DFT results

Q: What does transition-state theory on r2SCAN+rVV10 (no better than guessing on published processes) give for the initial uptake of (benzene)(1,3-cyclohexadiene)ruthenium after the inhibitor aniline (100 Pa; a layer with a one-molecule gap in each cell wherever it stays) on bare TiN(100) surface relative to an amorphous Si3N4 surface with NH2 and NH densities of 4.3 and 4.3 nm⁻² (10 Pa precursor partial pressure) (remark: this method missed its lab check on sticking probabilities; first steps on ideal surfaces, not a film's selectivity; one patch of a glass that a learned potential made; the limits are for a further step that takes 1 s or no time; the slab has a lower form; this approach missed its lab check on selectivity; uptake on Si3N4 may be too low; uptake on TiN(100) is rough)?
A: The lower limit of the base-10 logarithm of the rate of uptake on TiN(100) relative to that on Si3N4 at 150 °C is -10.7, the lower limit of the base-10 logarithm of the rate of uptake on TiN(100) relative to that on Si3N4 at 250 °C is -8.7, the lower limit of the base-10 logarithm of the rate of uptake on TiN(100) relative to that on Si3N4 at 350 °C is -7.3, the upper bound on log10(r_TiN(100)/r_Si3N4) at 150 °C is -6.0, the upper bound on log10(r_TiN(100)/r_Si3N4) at 250 °C is -2.1 and the upper bound on log10(r_TiN(100)/r_Si3N4) at 350 °C is 0.3.